| Compound | Space group | Theory | Mean imaginary part of the interband dielectric function from 800 to 2500 nm |
|---|---|---|---|
| Hf2Pt9Sb | No. 123 | r2SCAN meta-GGA | 23 |
| AsC2SiTa4 | No. 187 | r2SCAN meta-GGA | 32 |